α-Al2O3, carbon–hafnium defect pair (C_O–Hf_Al), C1 geometry, q = -1 by HSE06 at r2SCAN's lattice -> mean separation of the defect's carbon atom from 2 neighbouring aluminum atoms 1.861 angstrom